Computed values

compound	space group	functional	maximum atomic magnetic moment μ_max [μ_B]	saturation magnetic polarisation Js [T]	Fermi-level spin polarization magnitude [%]	ferromagnetic stabilization energy relative to the lowest competing magnetic order [meV per magnetic atom]
MnFeNi6 intermetallic	Fm-3m, #225	r2SCAN	3.51	1.44	29	109